First-principles data

r²SCAN+rVV10 gives RuO4 adsorbed on a full inhibitor layer of butylphosphonic acid (bound by BuPO3H2 + OH* → PC4H10O3* + H2O; 0.7 per nm²) on methylated amorphous SiO2 as a model for SiOCH, with 2.8 Si–CH3 nm⁻² and 1.4 OH nm⁻² (slab cell with a surface area of 1.45 nm²) (remark: not checked against measurements; one patch of a glass that a learned potential made; the slab may have a lower form) an E_ads of the molecule (negative = bound) of -0.43 eV.